[binary-encounter-Bethe (BEB) theory on Hartree-Fock orbitals with an ωB97M-V threshold] gaseous BEt, name: ethylboron (remark: not checked against measurements): total electron-impact ionization cross section at 10 eV = 0.311 Å², total electron-impact ionization cross section at 12 eV = 0.752 Å², total electron-impact ionization cross section at 15 eV = 1.41 Å², total electron-impact ionization cross section at 20 eV = 3.08 Å², total electron-impact ionization cross section at 30 eV = 5.49 Å², total electron-impact ionization cross section at 50 eV = 7.39 Å²
[binary-encounter-Bethe (BEB) theory on Hartree-Fock orbitals with an ωB97M-V threshold] gaseous TiOI2, name: diiodooxotitanium (remark: not checked against measurements; Hartree-Fock's electronic state may differ from DFT's): total electron-impact ionization cross section at 10 eV = 0.0177 Å², total electron-impact ionization cross section at 12 eV = 0.970 Å², total electron-impact ionization cross section at 15 eV = 3.49 Å², total electron-impact ionization cross section at 20 eV = 7.19 Å², total electron-impact ionization cross section at 30 eV = 11.3 Å², total electron-impact ionization cross section at 50 eV = 13.9 Å²
[binary-encounter-Bethe (BEB) theory on Hartree-Fock orbitals with an ωB97M-V threshold] gaseous MnH2, name: manganese dihydride (remark: not checked against measurements; Hartree-Fock's electronic state may differ from DFT's): total electron-impact ionization cross section at 10 eV = 0.0170 Å², total electron-impact ionization cross section at 12 eV = 0.421 Å², total electron-impact ionization cross section at 15 eV = 1.29 Å², total electron-impact ionization cross section at 20 eV = 2.44 Å², total electron-impact ionization cross section at 30 eV = 3.76 Å², total electron-impact ionization cross section at 50 eV = 4.53 Å²
[binary-encounter-Bethe (BEB) theory on Hartree-Fock orbitals with an ωB97M-V threshold] gaseous MnI(CO)4, name: tetracarbonyliodomanganese (remark: not checked against measurements; its ionization threshold is unsure; Hartree-Fock's electronic state may differ from DFT's): total electron-impact ionization cross section at 10 eV = 0.371 Å², total electron-impact ionization cross section at 12 eV = 1.49 Å², total electron-impact ionization cross section at 15 eV = 3.20 Å², total electron-impact ionization cross section at 20 eV = 5.81 Å², total electron-impact ionization cross section at 30 eV = 11.0 Å², total electron-impact ionization cross section at 50 eV = 15.7 Å²
[binary-encounter-Bethe (BEB) theory on Hartree-Fock orbitals with an ωB97M-V threshold] gaseous Ni(OH)(acac), name: (acetylacetonato)(hydroxo)nickel (remark: not checked against measurements; its ionization threshold is unsure; Hartree-Fock's electronic state may differ from DFT's): total electron-impact ionization cross section at 10 eV = 0.170 Å², total electron-impact ionization cross section at 12 eV = 0.525 Å², total electron-impact ionization cross section at 15 eV = 1.57 Å², total electron-impact ionization cross section at 20 eV = 4.53 Å², total electron-impact ionization cross section at 30 eV = 9.71 Å², total electron-impact ionization cross section at 50 eV = 14.9 Å²
[binary-encounter-Bethe (BEB) theory on Hartree-Fock orbitals with an ωB97M-V threshold] gaseous BHCl, name: chlorohydridoboron (remark: not checked against measurements): total electron-impact ionization cross section at 10 eV = 0.159 Å², total electron-impact ionization cross section at 12 eV = 0.379 Å², total electron-impact ionization cross section at 15 eV = 0.871 Å², total electron-impact ionization cross section at 20 eV = 2.18 Å², total electron-impact ionization cross section at 30 eV = 3.98 Å², total electron-impact ionization cross section at 50 eV = 5.33 Å²
[binary-encounter-Bethe (BEB) theory on Hartree-Fock orbitals with an ωB97M-V threshold] gaseous CuH(dmap), name: (1-dimethylamino-2-propoxo)hydridocopper (remark: not checked against measurements; Hartree-Fock's electronic state may differ from DFT's): total electron-impact ionization cross section at 10 eV = 0.150 Å², total electron-impact ionization cross section at 12 eV = 0.598 Å², total electron-impact ionization cross section at 15 eV = 1.92 Å², total electron-impact ionization cross section at 20 eV = 5.45 Å², total electron-impact ionization cross section at 30 eV = 11.2 Å², total electron-impact ionization cross section at 50 eV = 16.6 Å²
[binary-encounter-Bethe (BEB) theory on Hartree-Fock orbitals with an ωB97M-V threshold] gaseous PdCl, name: palladium monochloride (remark: not checked against measurements; Hartree-Fock's electronic state may differ from DFT's): total electron-impact ionization cross section at 10 eV = 0.0462 Å², total electron-impact ionization cross section at 12 eV = 0.701 Å², total electron-impact ionization cross section at 15 eV = 2.03 Å², total electron-impact ionization cross section at 20 eV = 4.18 Å², total electron-impact ionization cross section at 30 eV = 6.79 Å², total electron-impact ionization cross section at 50 eV = 8.77 Å²
[binary-encounter-Bethe (BEB) theory on Hartree-Fock orbitals with an ωB97M-V threshold] gaseous Mg(vinyl)2, name: divinylmagnesium (remark: not checked against measurements): total electron-impact ionization cross section at 10 eV = 0.448 Å², total electron-impact ionization cross section at 12 eV = 1.69 Å², total electron-impact ionization cross section at 15 eV = 3.54 Å², total electron-impact ionization cross section at 20 eV = 6.50 Å², total electron-impact ionization cross section at 30 eV = 10.4 Å², total electron-impact ionization cross section at 50 eV = 13.2 Å²
[binary-encounter-Bethe (BEB) theory on Hartree-Fock orbitals with an ωB97M-V threshold] gaseous PhOMe, name: anisole (remark: not checked against measurements): total electron-impact ionization cross section at 10 eV = 0.465 Å², total electron-impact ionization cross section at 12 eV = 1.20 Å², total electron-impact ionization cross section at 15 eV = 2.53 Å², total electron-impact ionization cross section at 20 eV = 5.61 Å², total electron-impact ionization cross section at 30 eV = 10.7 Å², total electron-impact ionization cross section at 50 eV = 15.3 Å²
[binary-encounter-Bethe (BEB) theory on Hartree-Fock orbitals with an ωB97M-V threshold] gaseous Zn(OSiMe3)2, name: bis(trimethylsiloxo)zinc (remark: not checked against measurements): total electron-impact ionization cross section at 10 eV = 0.0234 Å², total electron-impact ionization cross section at 12 eV = 0.471 Å², total electron-impact ionization cross section at 15 eV = 2.24 Å², total electron-impact ionization cross section at 20 eV = 8.51 Å², total electron-impact ionization cross section at 30 eV = 17.7 Å², total electron-impact ionization cross section at 50 eV = 25.7 Å²
[binary-encounter-Bethe (BEB) theory on Hartree-Fock orbitals with an ωB97M-V threshold] gaseous NbCl3, name: niobium trichloride (remark: not checked against measurements; Hartree-Fock's electronic state may differ from DFT's): total electron-impact ionization cross section at 10 eV = 0.140 Å², total electron-impact ionization cross section at 12 eV = 0.357 Å², total electron-impact ionization cross section at 15 eV = 1.59 Å², total electron-impact ionization cross section at 20 eV = 5.02 Å², total electron-impact ionization cross section at 30 eV = 9.26 Å², total electron-impact ionization cross section at 50 eV = 12.6 Å²
[binary-encounter-Bethe (BEB) theory on Hartree-Fock orbitals with an ωB97M-V threshold] gaseous Mg(SH)2, name: bis(sulfanyl)magnesium (remark: not checked against measurements): total electron-impact ionization cross section at 10 eV = 0.122 Å², total electron-impact ionization cross section at 12 eV = 1.19 Å², total electron-impact ionization cross section at 15 eV = 3.20 Å², total electron-impact ionization cross section at 20 eV = 6.16 Å², total electron-impact ionization cross section at 30 eV = 9.36 Å², total electron-impact ionization cross section at 50 eV = 11.2 Å²
[binary-encounter-Bethe (BEB) theory on Hartree-Fock orbitals with an ωB97M-V threshold] gaseous TiCl(OH)2, name: chlorodihydroxotitanium (remark: not checked against measurements; Hartree-Fock's electronic state may differ from DFT's): total electron-impact ionization cross section at 10 eV = 0.101 Å², total electron-impact ionization cross section at 12 eV = 0.227 Å², total electron-impact ionization cross section at 15 eV = 1.18 Å², total electron-impact ionization cross section at 20 eV = 3.33 Å², total electron-impact ionization cross section at 30 eV = 6.38 Å², total electron-impact ionization cross section at 50 eV = 9.03 Å²
[binary-encounter-Bethe (BEB) theory on Hartree-Fock orbitals with an ωB97M-V threshold] gaseous WF3Cl, name: chlorotrifluorotungsten (remark: not checked against measurements; Hartree-Fock's electronic state may differ from DFT's; a ground state's spin is unsure): total electron-impact ionization cross section at 10 eV = 0.0519 Å², total electron-impact ionization cross section at 12 eV = 0.300 Å², total electron-impact ionization cross section at 15 eV = 0.765 Å², total electron-impact ionization cross section at 20 eV = 2.16 Å², total electron-impact ionization cross section at 30 eV = 5.12 Å², total electron-impact ionization cross section at 50 eV = 8.02 Å²
[binary-encounter-Bethe (BEB) theory on Hartree-Fock orbitals with an ωB97M-V threshold] gaseous SiCpF, name: (cyclopentadienyl)fluorosilicon (remark: not checked against measurements): total electron-impact ionization cross section at 10 eV = 0.300 Å², total electron-impact ionization cross section at 12 eV = 1.36 Å², total electron-impact ionization cross section at 15 eV = 2.76 Å², total electron-impact ionization cross section at 20 eV = 5.49 Å², total electron-impact ionization cross section at 30 eV = 9.90 Å², total electron-impact ionization cross section at 50 eV = 13.6 Å²